Calculated properties

r²SCAN run on Rb2KHoF6 [P2_1/c, monoclinic] finished: Rb a-axis RMS displacement at 298 K = 0.167 angstrom, rms displacement of Rb along the b axis at 298 K = 0.161 angstrom, root-mean-square displacement of rubidium along the c axis at 298 K = 0.173 angstrom, K a-axis RMS displacement at 298 K = 0.134 angstrom, rms displacement of K along the b axis at 298 K = 0.127 angstrom, root-mean-square displacement of potassium along the c axis at 298 K = 0.132 angstrom
r²SCAN+U run on Al3CrO6 [Pc, monoclinic] finished: O a-axis RMS displacement at 298 K = 0.059 angstrom, rms displacement of O along the b axis at 298 K = 0.057 angstrom, root-mean-square displacement of oxygen along the c axis at 298 K = 0.059 angstrom
r²SCAN run on CoAs [Pnma] finished: Co a-axis RMS displacement at 298 K = 0.063 angstrom, rms displacement of Co along the b axis at 298 K = 0.077 angstrom, root-mean-square displacement of cobalt along the c axis at 298 K = 0.073 angstrom, As a-axis RMS displacement at 298 K = 0.068 angstrom, rms displacement of As along the b axis at 298 K = 0.063 angstrom, root-mean-square displacement of arsenic along the c axis at 298 K = 0.064 angstrom
r²SCAN run on Ba2Sr2Y2Cu6O13 [Fmm2, orthorhombic] finished: Ba a-axis RMS displacement at 298 K = 0.083 angstrom, rms displacement of Ba along the b axis at 298 K = 0.084 angstrom, root-mean-square displacement of barium along the c axis at 298 K = 0.089 angstrom, Sr a-axis RMS displacement at 298 K = 0.098 angstrom, rms displacement of Sr along the b axis at 298 K = 0.106 angstrom, root-mean-square displacement of strontium along the c axis at 298 K = 0.087 angstrom
r²SCAN run on YbCdPb [P-62m, hexagonal] finished: root-mean-square displacement of ytterbium along the c axis at 298 K = 0.115 angstrom, u_rms of Yb perpendicular to c at 298 K = 0.121 angstrom, root-mean-square displacement of cadmium along the c axis at 298 K = 0.146 angstrom, u_rms of Cd perpendicular to c at 298 K = 0.130 angstrom, root-mean-square displacement of lead along the c axis at 298 K = 0.107 angstrom, u_rms of Pb perpendicular to c at 298 K = 0.118 angstrom
r²SCAN run on 8H perovskite NaBa4Ru3O12 finished: root-mean-square displacement of oxygen along the c axis at 298 K = 0.095 angstrom, u_rms of O perpendicular to c at 298 K = 0.096 angstrom
r²SCAN run on SiO2 [I-42d, tetragonal] finished: root-mean-square displacement of silicon along the c axis at 298 K = 0.080 angstrom, u_rms of Si perpendicular to c at 298 K = 0.083 angstrom, root-mean-square displacement of oxygen along the c axis at 298 K = 0.119 angstrom, u_rms of O perpendicular to c at 298 K = 0.110 angstrom
r²SCAN run on CaSn2O5 [Cmcm, orthorhombic] finished: O a-axis RMS displacement at 298 K = 0.118 angstrom, rms displacement of O along the b axis at 298 K = 0.078 angstrom, root-mean-square displacement of oxygen along the c axis at 298 K = 0.076 angstrom